DFT results

Within r2SCAN+rVV10, an F atom (bonded to C; one of 2 alike) of intact adsorbed CHF3 on HfO2(-111) (monoclinic, fluorinated, F coverage 18.3 nm⁻²) (adsorbed at a surface density of 0.76 × 10¹⁴ per cm²) (remark: the surface is metastable, as it has a lower form) is found to have a d(F–C) of 1.32 Å and a vertical offset Δz from the highest non-H atom of the pre-adsorption surface of 1.2 Å.

A substitutional Ga impurity at the Si site next to an interstitial F atom (Ga_{Si}–F_{i}) in 4H-silicon carbide (P63mc) (4H structure, net charge 0, Cs-symmetric geometry) was studied in PBEsol at r2SCAN's lattice, where its fluorine–carbon bond distance in the defect center equals 1.466 Å.